We ran r2SCAN+rVV10 on Sn₆PoSe₅ [C2/m] and found that its Po-site V_zz is 4.44 ×10²¹ V/m² and its Po quadrupolar asymmetry parameter η_Q is 0.95.

We ran DFT-r2SCAN on Sc₂Mg₂PtAuZn₂ [P4̄m2] and found that its Au-site V_zz is -1.50 ×10²¹ V/m², its Au quadrupolar asymmetry parameter η_Q is 0.00, its unsigned quadrupole coupling constant (QCC) of Au is 19.9 MHz and its highest-frequency Au NQR line is 9.95 MHz.